At the DD-PBE0 on HSE06 geometries level, Ga_{Si}–Oᵢ in 4H-carborundum (P6₃mc, hexagonal) (4H polytype, charge 0, spin 1/2, on the quasi-cubic site of Si, about Cs symmetry, nucleus: Si with 4 C at 1.86 to 1.89 Å, 4.46 Å from the atom with the most spin, mean of 2 alike) shows a Voronoi spin population of the atom of 0.008 electrons.
At the r2SCAN on HSE06 geometries level, Pd on Al's site in α-Al2O3 (R-3c) (charge 0, spin 1/2, about C1 symmetry, nucleus: Pd with 6 O at 1.98 to 2.14 Å, part of the defect and with the most spin) shows a Voronoi spin population of the atom of 0.613 electrons.
At the HSE06 hybrid DFT level, Au_{Si}–Mnᵢ in elemental silicon (charge 0, spin 2, about Cs symmetry, nucleus: Si with 3 Si at 2.33 to 2.38 Å, 1 Au at 2.47 Å and 1 Mn at 2.73 Å, 2.73 Å from the atom with the most spin, mean of 2 alike) (remark: sensitive to the k-mesh) shows a Voronoi spin population of the atom of -0.124 electrons, a site-projected net spin of s character (PAW sphere) of -0.009 electrons, a p-orbital spin population in the atom's PAW sphere of -0.052 electrons and a d contribution to the site's PAW-sphere spin magnetisation of 0.002 electrons.
At the DD-PBE0 on HSE06 geometries level, Ga_{Zr}–V_{O} in baddeleyite (zirconium oxide) (charge -2, spin 1/2, on the O site with 3 Zr at a mean 2.09 Å, about C1 symmetry, nucleus: Zr with 7 O at 2.09 to 2.27 Å, 3.36 Å from the atom with the most spin) shows a Voronoi spin population of the atom of 0.086 electrons.
According to r2SCAN on HSE06 geometries, Pd_{Ga} in gallium(III) phosphide (charge 0, spin 3/2, about Td symmetry, nucleus: Pd with 4 P at 2.36 Å, part of the defect and with the most spin) (remark: the ground state is unsure) has a Voronoi spin population of the atom of 0.869 electrons.
At the HSE06 hybrid DFT level, Sc_{Hf}–W_{Hf} in monoclinic hafnium dioxide (P2₁/c, monoclinic) (charge 0, spin 1/2, about C1 symmetry, nucleus: W with 7 O at 1.90 to 2.22 Å, part of the defect and with the most spin) shows a Voronoi spin population of the atom of 0.763 electrons, a site-projected net spin of s character (PAW sphere) of 0.042 electrons, a p-orbital spin population in the atom's PAW sphere of 0.003 electrons, a d contribution to the site's PAW-sphere spin magnetisation of 0.739 electrons and a f-electron spin density integrated over the atomic PAW sphere of 0.001 electrons.
At the r2SCAN on HSE06 geometries level, Sc_{Hf}–Y_{Zr} in hafnium zirconate (Pc, monoclinic) (polar orthorhombic phase, Hf and Zr in alternate (001) planes, charge -1, spin 1/2, about C1 symmetry, nucleus: Y with 8 O at 2.15 to 3.07 Å, part of the defect, 2.37 Å from the atom with the most spin) (remark: this charge is never the stable one) shows a Voronoi spin population of the atom of -0.003 electrons.
At the HSE06 hybrid DFT level, Bi_{Hf} in hafnium orthosilicate (I4₁/amd, tetragonal) (charge 0, spin 1/2, about D2d symmetry, nucleus: Si with 4 O at 1.62 to 1.63 Å, 3.67 Å from the atom with the most spin, mean of 4 alike) shows a Voronoi spin population of the atom of 0.003 electrons, a site-projected net spin of s character (PAW sphere) of 0.001 electrons, a p-orbital spin population in the atom's PAW sphere of 0.002 electrons and a d contribution to the site's PAW-sphere spin magnetisation of 0.002 electrons.
At the DD-PBE0 on HSE06 geometries level, Al_{Sn}–Zn_{Sn} in cassiterite (stannic oxide) (charge -2, spin 1/2, about Cs symmetry, nucleus: Sn with 6 O at 2.02 to 2.09 Å, 4.8 Å from the atom with the most spin) shows a Voronoi spin population of the atom of -0.001 electrons.
At the PBEsol on HSE06 geometries level, B_{Si}–Mg_{Si} in β-trisilicon tetranitride (charge -2, spin 1/2, about Cs symmetry, nucleus: Si with 4 N at 1.72 to 1.74 Å, 1.74 Å from the atom with the most spin) shows a Voronoi spin population of the atom of 0.015 electrons.
At the DD-PBE0 on HSE06 geometries level, Hf_{La}–Y_{La} in hexagonal lanthanum(III) oxide (P-3m1, trigonal) (charge 0, spin 1/2, about C1 symmetry, nucleus: La with 7 O at 2.37 to 3.14 Å, with the most spin) shows a Voronoi spin population of the atom of 0.136 electrons.
At the PBEsol on HSE06 geometries level, Cd on Ge's site in diamond-cubic Ge (Fd-3m) (at the measured lattice, charge -1, spin 1/2, about Cs symmetry, nucleus: Ge with 3 Ge at 2.41 to 2.45 Å and 1 Cd at 2.52 Å, 4.12 Å from the atom with the most spin, mean of 2 alike) (remark: probably depends on the cell's size; sensitive to the k-mesh) shows a Voronoi spin population of the atom of 0.031 electrons.
According to PBEsol on HSE06 geometries, W on Ti's site in tetragonal SrTiO3 (I4/mcm) (charge +1, spin 1/2, about C1 symmetry, nucleus: Ti with 6 O at 1.88 to 2.02 Å, 3.92 Å from the atom with the most spin) (remark: some of the distortion may be the host's own) has a Voronoi spin population of the atom of 0.086 electrons.
At the DD-PBE0 on HSE06 geometries level, Mn on Mg's site in MgO (Fm-3m) (charge +2, spin 3/2, about Oh symmetry, nucleus: Mn with 6 O at 1.93 Å, part of the defect and with the most spin) shows a Voronoi spin population of the atom of 3.068 electrons.
At the r2SCAN on HSE06 geometries level, Mg_{Al}–Si_{Al} in aluminium nitride (charge +1, spin 1/2, about C1 symmetry, nucleus: Al with 4 N at 1.89 to 1.90 Å, 2.87 Å from the atom with the most spin) shows a Voronoi spin population of the atom of -0.004 electrons.
At the DD-PBE0 on HSE06 geometries level, vanadium on the Ga site in gallium(III) arsenide (charge 0, spin 1, about Td symmetry, nucleus: V with 4 As at 2.47 Å, part of the defect and with the most spin) shows a Voronoi spin population of the atom of 2.114 electrons.
According to PBEsol on HSE06 geometries, Moᵢ in gallium(III) nitride (charge +1, spin 1/2, about C3v symmetry, nucleus: Ga with 4 N at 1.93 to 1.95 Å, 3.78 Å from the atom with the most spin, mean of 3 alike) has a Voronoi spin population of the atom of 0.004 electrons.
According to r2SCAN on HSE06 geometries, Rh_{Zn} in zinc(II) oxide (charge 0, spin 3/2, about C3v symmetry, nucleus: O with 4 Zn at 1.96 to 1.98 Å, 5.01 Å from the atom with the most spin, mean of 6 alike) has a Voronoi spin population of the atom of 0.004 electrons.
At the DD-PBE0 on HSE06 geometries level, N on O's site next to interstitial H in cubic Y2O3 (Ia-3) (charge +1, spin 1/2, about C1 symmetry, nucleus: Y with 5 O at 2.19 to 2.34 Å, 1 N at 2.40 Å and 1 H at 2.66 Å, 2.4 Å from the atom with the most spin) (remark: this charge is never the stable one) shows a Voronoi spin population of the atom of -0.001 electrons.
According to r2SCAN on HSE06 geometries, B_{Si}–Hf_{Si} in α-quartz silicon dioxide (charge 0, spin 1/2, about C1 symmetry, nucleus: Si with 4 O at 1.60 to 1.62 Å, 3.35 Å from the atom with the most spin) has a Voronoi spin population of the atom of 0.000 electrons.